Calculated properties

Pt2CoNi4Al7 (Pm) by SevenNet-l3i5 (machine-learned potential) (remark: doubtful: it relaxed to a cell whose proportions differ from the given one's by over 8%) => modulus of rigidity (Hill average) 33.58 GPa, Young's modulus E in the Hill approximation 94.18 GPa, highest Gamma-point phonon wavenumber of the calculated cell 387.2 1/cm, excess enthalpy over a mechanical mixture of P2/m Pt$_2$Ni$_5$Al$_7$ and P2/m Pt$_2$Co$_5$Al$_7$ -4.274 meV per atom, isotropic Poisson ratio (VRH) 0.402, polycrystalline P-wave velocity 5.048 km/s
Ga5N2As3 (C2), neutral As vacancy (site 1 of 2), 30-atom cell, from the pure elements by SevenNet-l3i5 (machine-learned potential) => formation energy E$_f$ 1.53 eV
Hf5Pd3 (P4/mmm) by DFT (r2SCAN) => cell length a 3.266 Å, c lattice constant 14.32 Å
discandium trisulfide (Sc$_2$S$_3$) (Fddd, orthorhombic), sulfur-site selenium (site 2 of 2), 1 in every 24 substituted by DFT (r2SCAN) => cell length a 7.438 Å, lattice parameter b 10.42 Å, c lattice constant 22.16 Å, average of the 4 shortest interatomic distances from the doping site 2.674 Å, ΔV$_{atom}$/V$_{atom}$ 0.537 %
Mg4La2PtPd (Amm2), (010) surface, 8.5 Å film by DFT (PBEsol) => electronic density of states near the Fermi level (within about 0.2 eV) 0.776 states/eV per atom
FeAlF$_6$ (P$\bar{3}$1c, trigonal) by r2SCAN+rVV10 => calculated widest gap in the density of states around E$_F$ 3.141 eV, calculated HOMO-LUMO gap 3.141 eV
Fe$_3$Pt$_2$Ni (1 0 1) surface (P4/mmm, tetragonal), film thickness 10.3 Å by HISS => magnetic moment 1.92 μB/atom
K$_4$Na$_2$AsBi (P$\bar{6}$m2, hexagonal), bismuth-site tin, 1 in every 4 substituted by PET-OMat-S (machine-learned potential) => ΔE$_{sub}$ 1.24 eV
InBiTe (0 1 0) surface (Pnma, orthorhombic), film thickness 8.9 Å by hybrid DFT (HSE06) => calculated band gap 0.53 eV
SnSiO4 (Cmmm), V substituting for Sn, 1 in 4 by DFT (r2SCAN) => calculated widest gap in the density of states around E$_F$ 1.044 eV, calculated HOMO-LUMO gap 1.044 eV
Ti$_3$Mo$_2$Zn (1 0 1) surface (P4/mmm, tetragonal), film thickness 9.0 Å by r2SCAN+SOC => work function φ 3.35 eV
Ga$_5$AlAs$_3$Sb$_3$ (P3m1, trigonal) by hybrid DFT (HSE06) => calculated HOMO-LUMO gap 0.145 eV